First-principles data

| crystal | symmetry | method | result |
|---|---|---|---|
| hexagonal SrO (strontium oxide) | P63/mmc | r²SCAN | energy separation between the two highest valence bands 0.00 eV |
| orthorhombic K2ZnSe2 | Ibam | r²SCAN+rVV10 shifted to the HSE06 gap | refractive index extrapolated to infinite wavelength 2.06; electronic part of the relative permittivity (εel) 4.24; refractive index at 589 nm 2.15; static electronic birefringence 0.084; birefringence Δn at 589 nm 0.096; reciprocal dispersive power 15 |